Calculated properties

- AlN(10-10), with one NH2 on each top Al and one H on each top N, band of the Al-N stretch of NH2 bonded to Al (mixed with the motion of the slab's own bonds; 5 modes per cell) at the reacting site before the step N-H* + N-Hf(NH2)3* → (N)2Hf(NH2)2* + NH3 (earlier: HfCl4 binds at N-H and loses Cl as HCl, then NH3 replaces the grafted group's Cl with NH2, releasing HCl (three times)), 0.9 nm² cell: DFT-PBEsol (remark: another conformer than in r2SCAN+rVV10) average length of the bonds undergoing the stretching vibration 1.836 Å
- tetragonal (P42/nmc) ZrO2 with Al on 3.12% of the cation sites and H on 1.56% of the anion sites, stress-free, one quasi-random Zr31AlO63H cell: DFT (LDA) (remark: the same calculation in r2SCAN+rVV10 missed its lab check) mean static dielectric constant at fixed strain 36.9, lowest principal static κ at fixed strain 21.9, middle principal static relative permittivity at fixed strain 43.7, maximum principal value of the clamped static dielectric tensor (constant strain) 45.0
- clean InAs(001)-β2(2×4), reaction In(CH3)3(g) → In(CH3)2* + CH3* (dissociative adsorption) at the two atoms of one dimer (bare As and bare As), first-layer dimer, supercell area 2.96 nm²: transition-state theory on HSE06-D3(BJ)//r2SCAN+rVV10 (remark: r2SCAN+rVV10 missed its lab check on barriers; a barrierless path may exist) decadic logarithm of the rate per available site in 1/s, from the gas phase over the barrier, at 1 Torr and 400 °C -1.8, decadic logarithm of the rate per available site in 1/s, from the gas phase over the barrier, at 1 Torr and 550 °C -1.3, decadic logarithm of the rate per available site in 1/s, from the gas phase over the barrier, at 1 Torr and 700 °C -1.0, log₁₀ of the first-order rate constant for reaction from the adsorbed state, in s⁻¹, at 400 °C 3.8, log₁₀ of the first-order rate constant for reaction from the adsorbed state, in s⁻¹, at 550 °C 5.4, log₁₀ of the first-order rate constant for reaction from the adsorbed state, in s⁻¹, at 700 °C 6.5
- amorphous InGaZnO4 with 6.9 OH per nm², reaction O-H* + Ta(NMe2)5 → O-Ta(NMe2)4* + HNMe2 (first ligand exchange), 1.16 nm² cell: HSE06-D3(BJ)//r2SCAN+rVV10 (remark: r2SCAN+rVV10 missed its lab check on barriers; a barrierless path may exist; one patch of a glass that a learned potential made; other bonds change too; the saddle may be that of another motion) maximum uphill energy along the full pathway through desorption, from any state to any later one 0.50 eV
- cubic perovskite STO, Sc at the Ti position (ScTi): DFT-r2SCAN nearest-neighbour Sc–O distance, charge state +1 1.98 Å, displacement of Sc from the lattice site in charge state +1 0.05 Å
- Ru (ruthenium metal) in P63/mmc, tungsten as a solute on the (0001) face, W substituting for a step-edge Ru atom at the close-packed A step (square microfacet), one per 8.1 Å of step, unreconstructed vicinal (01-19) surface, alternating A and B steps, mean terrace width 10.5 Å: DFT-PBEsol local magnetic moment on W 0.0 μ_B
- Si (silicon), Ag–H complex (Ag(Si)–H(i)), most stable configuration of each charge state: DD-r2SCAN (remark: the spin is unsure) (1+/0) charge transition level above the VBM 0.20 eV, rate of change with pressure of E_T − E_V for the (+1/0) level 28 meV/GPa, d(E_C − E_T)/dp, +1/0 level -45 meV/GPa
- the reaction SiH2Cl2* → SiHCl2* + H* on Si-terminated C54-TiSi2(111) precovered with 1.7 C6H6 per nm², 1.82 nm² cell: rev-vdW-DF2 (remark: this method missed its lab check on clean surfaces' barriers; it may split as it lands) intrinsic activation energy of the surface step, from the adsorbed reactant 0.07 eV